| formula | space group | theory | ΔE_mix vs. P2/m Ba2CaSnTe4 and P2/m Ba2CaGeTe4 [meV atom⁻¹] |
|---|---|---|---|
| Ba4Ca2SnGeTe8 | C2/m | DFT-PBEsol | 1.938 |